formula; symmetry; functional; formation energy [eV atom⁻¹]
Hg2CdSeS2; Cmc21; r2SCAN+rVV10; -0.38
Y₄Ga₂O; P2₁/m; PBEsol; -1.23
La₃Mg₄Si₄; Immm; r2SCAN; -0.51
SrPbO₂; C2/c; r2SCAN0; -2.04
Dy3CS2; C2/m; r2SCAN; -1.85
Nd3Au3Bi4; I-43d; r2SCAN+rVV10; -0.86
MnV₂O₅; Cmcm; r2SCAN+U; -2.38
ScNiGe; Pnma; r2SCAN+rVV10; -0.87
Pm₂Se₃; Pnma; r2SCAN; -2.21
Ti₅Sn₂; R3̄m; r2SCAN; -0.32
ScTi₂Al₅; P4/mmm; PBEsol; -0.41
Ga₄SiSb₂Te; I4̄2m; r2SCAN+rVV10; -0.19